crystal, symmetry, case, functional, remark, result
rhombohedral barium bismuthate, -, "Pd substituting for Bi (site 2 of 2), 1-in-8 replacement", r2SCAN+D3(BJ), -, substitutional energy 1.73 eV
MnLaSiN, No. 129, "Fe substituting for Mn, 1-in-8 replacement", HSE06, -, density of states N(E) averaged over approximately EF ± 0.4 eV 0.341 states/eV per atom; spin polarisation in the vicinity of the Fermi level -12.26 %; net magnetic moment of the simulation cell (spin only) 24.51 Bohr magnetons; maximum atom-resolved spin moment 3.571 Bohr magnetons
HgGe2S2, R-3m, "(11-20) surface, 3.6 Å film", SCAN+rVV10, -, CBM depth below vacuum 4.76 eV
TiTaRu6, P4/mmm, -, r2SCAN, -, density of states N(E) averaged over approximately EF ± 0.4 eV 1.096 states/eV per atom
Sn₅In₂Ir₅, No. 107, "Pb substituting for In, 1-in-6 replacement", r2SCAN, "doubtful: the average over energy may be far from the value at the Fermi level itself, and can even change the other way", density of states N(E) averaged over approximately EF ± 0.4 eV 0.390 states/eV per atom
Sn₂NbS₃Se₃, No. 156, "Te substituting for Se (site 1 of 3), 1-in-12 replacement", HSE06+D3(BJ), -, density of states N(E) averaged over approximately EF ± 0.4 eV 0.174 states/eV per atom
VZrHfS₆, No. 146, "nanosheet, 1 monolayer", r2SCAN+D3(BJ), -, work function Φ 6.32 eV
Ga₂IrLa₅, No. 55, -, HSE06, doubtful: it includes the strain energy of another functional's geometry, formation enthalpy -0.62 eV per atom
SrBa₃O₃, No. 160, -, MACE-MPA-0 (machine-learned potential), -, bulk elastic modulus 25 GPa
W₃VTa₂, No. 123, "neutral vacancy on the W sublattice (14-fold site), 24-atom supercell", HSE06, -, density of states N(E) averaged over approximately EF ± 0.4 eV 0.733 states/eV per atom
PbSn₂Nb₂TiZr₃, No. 38, -, HSE06, -, density of states N(E) averaged over approximately EF ± 0.4 eV 0.638 states/eV per atom; mixing energy relative to Zr₃Ti₃Sn₂Pb and Zr₃Nb₃Sn₂Pb in the P-62m structure -21.30 meV/atom
Mo₂KO₂Cl₇, No. 15, "S substituting for Cl (site 4 of 4), 1-in-14 replacement", r2SCAN, -, net magnetic moment of the simulation cell (spin only) 3 Bohr magnetons; maximum atom-resolved spin moment 0.463 Bohr magnetons
SnGa₂Y₅, No. 69, "neutral vacancy on the Y sublattice (14-fold site), 32-atom supercell", PBEsol, doubtful: it relaxed to a cell whose proportions differ from the given one's by over 8%, density of states N(E) averaged over approximately EF ± 0.4 eV 0.973 states/eV per atom
In₂NiTe₄, No. 5, -, PET-OMat-S (machine-learned potential), -, atomic volume 33.0 A^3/atom
neptunium monoxide, No. 225, -, HSE06, -, maximum atom-resolved spin moment 2.894 Bohr magnetons
Cs2ZnSnSe4, I-42m, -, r2SCAN, doubtful, electron effective mass 0.60 m₀